Calculated properties

compound & symmetry & case & functional & remark & result \\
\hline
BaGaGe & P6$_{3}$/mmc, No. 194 & r2SCAN-relaxed structure & r²SCAN + Boltzmann transport with a constant relaxation time & this method missed its lab check on Hall coefficients for a constant mean free path; a component's sign depends on the scattering that is assumed & ordinary low-field Hall coefficient R$_{H}$ for B ∥ a at 295 K (negative for electrons) 1.06 ×10⁻¹⁰ m³/C; ordinary part of the weak-field Hall coefficient at 295 K for H//c (R$_{H}$ < 0 if electron-like) -14.4 ×10⁻¹⁰ m³/C; direction-averaged ordinary low-field Hall coefficient R$_{H}$ at 295 K (negative for electrons) -4.09 ×10⁻¹⁰ m³/C \\
cation-codoped polar orthorhombic ZrO$_{2}$ containing La (6.25% of cation sites) and W (3.12% of cation sites) & - & fully relaxed, single Zr$_{29}$La$_{2}$WO$_{64}$ SQS & r²SCAN & not checked against measurements & theoretical E$_{g}$ (counting any defect levels) 3.1 eV \\